rev-vdW-DF2 gives cleavage of CO2* into CO* and O* on Ir(111) with 7.8 CO per nm² preadsorbed (A = 1.03 nm²) (remark: the layer rearranges into a higher form than its reference, and a lower one may exist) a C-O bond length in the transition state (breaking bond) of 1.83 Å, an imaginary frequency of the transition state (magnitude, rigid slab) of 399 cm⁻¹, a net charge on the adsorbate at the saddle point (Bader partitioning) of -0.74 e and a ZPE difference between transition state and initial state of -0.07 eV.